Cd2Hg3Se2Te3 (space group Cm, no. 8) by GGA-PBE => volume 34 Å³/atom
Sr2N (space group R-3m), (11-20) surface, 9.5 Å film by GGA-PBEsol => work function 2.3 eV
Ge4SSe2Te (space group Pm, no. 6), neutral Te-on-Se antisite defect (Te_Se) (site 2 of 2), pure-element reservoirs, 32-atom supercell by LDA (remark: doubtful: it includes the strain energy of another functional's geometry) => formation energy 0.3 eV
1T-TaS2 (space group P-3m1) by PET-OMat-S (machine-learned potential) (remark: doubtful: it includes the strain energy of another functional's geometry) => formation energy -1.0 eV/atom; vs measured: TaS2 (phase not stated): formation enthalpy -84.6 kcal/mol (298 K)
Zr8CN7 (space group C2/m, no. 12) by GGA-PBE => density of states within about 0.4 eV of the Fermi level 0.306 states/eV per atom
AgPt3Au2 (space group C2), (100) surface, 4.6 Å film by GGA-PBEsol => surface energy 1.3 J/m2
TiSnS3Se (space group P3m1, no. 156), Br dopant on a Se site (Br_Se), on 1 of 4 sublattice sites by r2SCANh => computed widest gap near the Fermi level 0.575 eV, computed gap between filled and empty levels 0.000 eV
tetragonal zirconium oxide(100) slab, 7.2 Å thick by GGA-PBE => ionization energy 6.0 eV